CuMnBr3 (P21/m)
functional: DFT-HSE06
highest Mn on-site moment magnitude within atom-centered spheres: 4.55 μ_B